HSE predicts that Sr$_6$BiSb$_2$As [P2$_1$/c, #14] has a calculated E$_g$^dir of 1.17 eV, a calculated band gap with SOC of 0.96 eV and a calculated lowest direct energy gap with spin–orbit effects of 0.99 eV.
r2SCAN+rVV10 predicts that Cs4NaPa3Se8 [R-3m] has a magnitude of the Pa spin magnetic moment with spin-orbit coupling of 1.03 μB.
r²SCAN predicts that Ga$_4$Al$_3$ [C2/m, #12] has a mean Bader atomic volume of gallium of 19.9 Å³ and a mean Bader atomic volume of aluminum of 14.4 Å³.
HSE predicts that CaCu2Si8O20 [P-421c] has a calculated bandgap of 3.32 eV.
r2SCAN+U gives Rb2SrMnF6 [Fm-3m] a net magnetization of 0.50 μB/atom.
r²SCAN gives TaPd$_5$As [P4/mmm, #123] an elastic shear modulus of 45.6 GPa, a Young's modulus of 126 GPa, a Poisson's ratio of 0.38, a theoretical density of 11.7 g/cc, an incompressibility K of 175 GPa and a universal anisotropy index (5G_V/G$_R$ + K$_V$/K$_R$ − 6) of 0.57.
r²SCAN predicts that LaYGa$_2$ [P4/mmm, #123] has a Ga 4s orbital occupancy per atom of 1.2, a DOS-weighted average of E − E$_F$ over occupied Ga 4s states of -6.12 eV, a Ga 4p orbital occupancy per atom of 2.0 and a DOS-weighted average of E − E$_F$ over occupied Ga 4p states of -1.74 eV.
r²SCAN gives Zr2CoCu [Fm-3m] a mean atoms-in-molecules (AIM) charge on Zr of 1.32 e, a mean atoms-in-molecules (AIM) charge on Co of -1.41 e and a mean atoms-in-molecules (AIM) charge on Cu of -1.22 e.
r2SCAN+rVV10 gives K2NdAcTe4 [P2/m] an energy separation ΔE to the next valence band of 0.00 eV.
r²SCAN predicts that Ag3Au6Al [P21/m] has a mean Bader atomic volume of silver of 16.0 Å³, a mean Bader atomic volume of gold of 19.5 Å³ and a mean Bader atomic volume of aluminum of 6.6 Å³.
r²SCAN predicts that Sc$_5$TiPt$_6$ [Immm, #71] has a mean atoms-in-molecules (AIM) charge on Sc of 1.68 e, a mean atoms-in-molecules (AIM) charge on Ti of 1.62 e and a mean atoms-in-molecules (AIM) charge on Pt of -1.67 e.
r²SCAN gives Ca2RuCu3Ga4 [P-4m2] a 400–700 nm absorption cross section per volume of a sphere in water in the small-particle limit of 20 μm²/μm³ and a 700–1350 nm absorption cross section per volume of a sphere in water in the small-particle limit of 4.1 μm²/μm³.